{"formula": "VSb2", "sg": "I4/mcm", "xc": "r2SCAN", "average partial charge on vanadium by Bader partitioning [e]": 0.87, "average partial charge on antimony by Bader partitioning [e]": -0.44}
{"formula": "F₆HgPdRb", "sg": "C2", "xc": "HSE06", "calculated lowest direct bandgap [eV]": 3.15}
{"formula": "C₁₁H₁₀O₃N₂S", "sg": "Cm", "xc": "r2SCAN+rVV10", "nearest-neighbour C–H distance [Å]": 1.08, "nearest-neighbour C–O distance [Å]": 1.21, "nearest-neighbour C–N distance [Å]": 1.30, "nearest-neighbour C–S distance [Å]": 1.71}
{"formula": "Br₆CsPaRb", "sg": "P-31c", "xc": "r2SCAN+rVV10", "nearest-neighbour Pa–Br distance [Å]": 2.80, "nearest-neighbour Rb–Br distance [Å]": 3.42, "nearest-neighbour Cs–Br distance [Å]": 3.64}